Calculated properties

DFT (PBE) gives LaCuOTe in P4/nmm a mean electron mass of 0.47 m_e.
r2SCAN meta-GGA gives Hg₃Cd in P6₃/mmc, #194 a volume of 25 Å³/atom.
PBEsol+U predicts that TiTaO4 in Cmmm has a net moment of 0.1 μB/atom.
PBE0 gives CuPt-ordered InGaAs2 in R3m a calculated band gap of 1.1 eV. In experiments on Ga0.5In0.5As (alloy), the band gap is 0.8 eV (polycrystal, 100 K, direct, n = 5e16 to 2.5e18 cm-3, photoconductivity).
PET-OMat-S+D3(BJ) (machine-learned potential) gives WMoO4 in P-6m2 (-3% biaxial strain in the (0001) plane, other dimensions held) an energy relative to the unstrained cell of 50.91 meV/atom and a mean in-plane stress, positive in tension of -24.63 GPa.
GFN1-xTB (tight binding) gives AlB₃N₄ in R3m, #160 (at 1.5 GPa) a calculated band gap of 1.3 eV.
LDA (VWN) gives trirutile Ta₂VO₆ (spins ferromagnetic) a net moment of 0.3 μB/atom.
DFT (PBE) gives Al7PAs6 in Imm2 a lattice constant a of 4.035 Å, a lattice constant b of 28.23 Å, a lattice constant c of 5.698 Å, a density of 3.425 g/cm³, a mean distance to the nearest neighbour of 2.456 Å and a shortest distance from As to its first shell of neighbours of 2.474 Å.